First-principles data

r²SCAN gives TiO2-II (Pbcn) (+5.4% shear strain between [001] and [100]) (remark: without LO-TO splitting) a highest zone-center phonon of 822 cm-1. When unstrained TiO2 (rutile, P42/mnm) is measured, the highest zone-centre phonon is 826 cm⁻¹ (B2g, highest Raman-active mode). BEEF-vdW gives the lead cadmium tin selenide PbCdSn₂Se₄ (P2/m) (+0.8% equibiaxial strain in (001)) (remark: without LO-TO splitting) a highest zone-center phonon of 144 cm-1.